Computed values

Formula & System & Theory & Remark & Result \\
\hline
the gas-phase reaction VF4 → VF3 + F & - & a collision-limit estimate on ωB97M-V//PBE0-D3(BJ) & not checked against measurements; unsure, as CCSD(T) disagrees & log10(k∞,max/s⁻¹) at 200 °C -31.1; log10(k∞,max/s⁻¹) at 300 °C -22.7; log10(k∞,max/s⁻¹) at 400 °C -16.7 \\
gas-phase reaction ZnH(NH2) → Zn(NH2) + H & - & a collision-limit estimate on ωB97M(2)//PBE0-D3(BJ) & not checked against measurements & log10(k∞,max/s⁻¹) at 200 °C -21.5; log10(k∞,max/s⁻¹) at 300 °C -14.9; log10(k∞,max/s⁻¹) at 400 °C -10.2 \\
the gas-phase reaction PbH → Pb + H & - & a collision-limit estimate on r2SCAN-D4//PBE0-D3(BJ) & not checked against measurements; spin-orbit coupling is treated only roughly & log10(k∞,max/s⁻¹) at 200 °C -5.5; log10(k∞,max/s⁻¹) at 300 °C -2.0; log10(k∞,max/s⁻¹) at 400 °C 0.4 \\
gas-phase reaction Ru(CO)4(py) → Ru(CO)3(py) + CO & py: pyridine & a collision-limit estimate on CCSD(T)//PBE0-D3(BJ) & not checked against measurements & log10(k∞,max/s⁻¹) at 200 °C 6.5; log10(k∞,max/s⁻¹) at 300 °C 8.5; log10(k∞,max/s⁻¹) at 400 °C 9.8 \\
the gas-phase reaction Zr(NMe2)3(OEt) → Zr(NMe2)3 + OEt & - & a collision-limit estimate on PBE0-D3(BJ) & not checked against measurements & log10(k∞,max/s⁻¹) at 200 °C -31.8; log10(k∞,max/s⁻¹) at 300 °C -22.9; log10(k∞,max/s⁻¹) at 400 °C -16.6 \\
gas-phase reaction Ga(NH2)2(NMe2) → Ga(NH2)2 + NMe2 & - & a collision-limit estimate on ωB97M(2)//PBE0-D3(BJ) & not checked against measurements & log10(k∞,max/s⁻¹) at 200 °C -16.3; log10(k∞,max/s⁻¹) at 300 °C -10.1; log10(k∞,max/s⁻¹) at 400 °C -5.8 \\
gas-phase reaction InH3(NH2Me) → InH3 + MeNH2 & - & a collision-limit estimate on ωB97M-V//PBE0-D3(BJ) & not checked against measurements & log10(k∞,max/s⁻¹) at 200 °C 7.6; log10(k∞,max/s⁻¹) at 300 °C 9.2; log10(k∞,max/s⁻¹) at 400 °C 10.3 \\
gas-phase reaction MgCpI → MgCp + I & - & a collision-limit estimate on CCSD(T)//PBE0-D3(BJ) & not checked against measurements & log10(k∞,max/s⁻¹) at 200 °C -21.4; log10(k∞,max/s⁻¹) at 300 °C -14.8; log10(k∞,max/s⁻¹) at 400 °C -10.1 \\
gas-phase reaction In(C5Me5) → In + C5Me5 & - & a collision-limit estimate on PBE0-D3(BJ) & not checked against measurements; spin-orbit coupling is treated only roughly & log10(k∞,max/s⁻¹) at 200 °C -11.3; log10(k∞,max/s⁻¹) at 300 °C -6.2; log10(k∞,max/s⁻¹) at 400 °C -2.7 \\
gas-phase reaction [Hf(OiPr)4]2 → 2 Hf(OiPr)4 & - & a collision-limit estimate on r2SCAN-D4//PBE0-D3(BJ) & not checked against measurements & log10(k∞,max/s⁻¹) at 200 °C 8.6; log10(k∞,max/s⁻¹) at 300 °C 11.4 \\
the gas-phase reaction GaH3(NMe3) → GaH3 + NMe3 & - & a collision-limit estimate on CCSD(T)//PBE0-D3(BJ) & not checked against measurements & log10(k∞,max/s⁻¹) at 200 °C 5.2; log10(k∞,max/s⁻¹) at 300 °C 7.3; log10(k∞,max/s⁻¹) at 400 °C 8.7 \\
gas-phase reaction Si(NMe2)3(acac) → Si(NMe2)3 + acac & acac: acetylacetonato & a collision-limit estimate on PBE0-D3(BJ) & not checked against measurements & log10(k∞,max/s⁻¹) at 200 °C -23.5; log10(k∞,max/s⁻¹) at 300 °C -15.7; log10(k∞,max/s⁻¹) at 400 °C -10.2 \\
gas-phase reaction BCl2(NSi2H6) → BCl2 + NSi2H6 & NSi2H6: disilylamido & a collision-limit estimate on r2SCAN-D4//PBE0-D3(BJ) & not checked against measurements & log10(k∞,max/s⁻¹) at 200 °C -37.6; log10(k∞,max/s⁻¹) at 300 °C -27.5; log10(k∞,max/s⁻¹) at 400 °C -20.5 \\
gas-phase reaction InH2(SH) → InH2 + SH & - & a collision-limit estimate on ωB97M-V//PBE0-D3(BJ) & not checked against measurements & log10(k∞,max/s⁻¹) at 200 °C -19.6; log10(k∞,max/s⁻¹) at 300 °C -13.2; log10(k∞,max/s⁻¹) at 400 °C -8.8 \\
gas-phase reaction Ca(OtBu)2 → Ca(OtBu) + OtBu & - & a collision-limit estimate on PBE0-D3(BJ) & not checked against measurements & log10(k∞,max/s⁻¹) at 200 °C -24.0; log10(k∞,max/s⁻¹) at 300 °C -16.6; log10(k∞,max/s⁻¹) at 400 °C -11.4 \\
gas-phase reaction HfCl3(OSiH3) → HfCl2(OSiH3) + Cl & - & a collision-limit estimate on PBE0-D3(BJ) & not checked against measurements & log10(k∞,max/s⁻¹) at 200 °C -37.7; log10(k∞,max/s⁻¹) at 300 °C -28.0; log10(k∞,max/s⁻¹) at 400 °C -21.1 \\
gas-phase reaction Hf(NH2)(OMe)3 → Hf(OMe)3 + NH2 & - & a collision-limit estimate on ωB97M(2)//PBE0-D3(BJ) & not checked against measurements & log10(k∞,max/s⁻¹) at 200 °C -28.1; log10(k∞,max/s⁻¹) at 300 °C -19.9; log10(k∞,max/s⁻¹) at 400 °C -14.1 \\
gas-phase reaction LaCl2(OSiMe3) → LaCl2 + OSiMe3 & - & a collision-limit estimate on ωB97M(2)//PBE0-D3(BJ) & not checked against measurements & log10(k∞,max/s⁻¹) at 200 °C -43.4; log10(k∞,max/s⁻¹) at 300 °C -32.4; log10(k∞,max/s⁻¹) at 400 °C -24.8 \\
the gas-phase reaction NbF5(NMe3) → NbF5 + NMe3 & - & a collision-limit estimate on CCSD(T)//PBE0-D3(BJ) & not checked against measurements & log10(k∞,max/s⁻¹) at 200 °C 2.8; log10(k∞,max/s⁻¹) at 300 °C 5.5; log10(k∞,max/s⁻¹) at 400 °C 7.3 \\
gas-phase reaction Se(SiH3)Cl → SeCl + SiH3 & - & a collision-limit estimate on PBE0-D3(BJ) & not checked against measurements & log10(k∞,max/s⁻¹) at 200 °C -14.5; log10(k∞,max/s⁻¹) at 300 °C -9.0; log10(k∞,max/s⁻¹) at 400 °C -5.1 \\
the gas-phase reaction LaCp2(hmds) → LaCp2 + hmds & hmds: bis(trimethylsilyl)amido & a collision-limit estimate on ωB97M-V//PBE0-D3(BJ) & not checked against measurements & log10(k∞,max/s⁻¹) at 200 °C -32.2; log10(k∞,max/s⁻¹) at 300 °C -22.8; log10(k∞,max/s⁻¹) at 400 °C -16.3 \\
gas-phase reaction AlF3(py) → AlF3 + pyridine & py: pyridine & a collision-limit estimate on PBE0-D3(BJ) & not checked against measurements & log10(k∞,max/s⁻¹) at 200 °C -2.1; log10(k∞,max/s⁻¹) at 300 °C 1.4; log10(k∞,max/s⁻¹) at 400 °C 3.8 \\
gas-phase reaction W(CO)5(PEt3) → W(CO)4(PEt3) + CO & - & a collision-limit estimate on CCSD(T)//PBE0-D3(BJ) & not checked against measurements & log10(k∞,max/s⁻¹) at 200 °C -1.5; log10(k∞,max/s⁻¹) at 300 °C 2.0; log10(k∞,max/s⁻¹) at 400 °C 4.4 \\
gas-phase reaction HfH4 → HfH3 + H & - & a collision-limit estimate on PBE0-D3(BJ) & not checked against measurements & log10(k∞,max/s⁻¹) at 200 °C -17.9; log10(k∞,max/s⁻¹) at 300 °C -11.8; log10(k∞,max/s⁻¹) at 400 °C -7.5 \\